compound  system  functional  Al-O distance at the transition state (a bond that the reaction forms) [Å]  H-O distance at the transition state (a bond that the reaction forms) [Å]  H-C distance at the transition state (a bond that the reaction forms) [Å]  O-H distance at the transition state (a bond that the reaction breaks, shorter of two) [Å]  O-H distance at the transition state (a bond that the reaction breaks, longer of two) [Å]  Al-C distance at the transition state (a bond that the reaction breaks) [Å]
α-cristobalite SiO2(101) with a single-silanol surface concentration of 4.9 × 10¹⁴ cm⁻²  reaction O-AlMe(OH)* + H2O → O-Al(OH)2* + CH4 (co-reactant's ligand exchange; following O-H* + AlMe3 → O-AlMe2* + CH4 and then O-AlMe2* + H2O → O-AlMe(OH)* + CH4; the grafted Al is bonded to one O and one OH of the surface), 1.63 nm² cell  r2SCAN+rVV10  1.83  1.50  1.35  1.04  1.30  2.05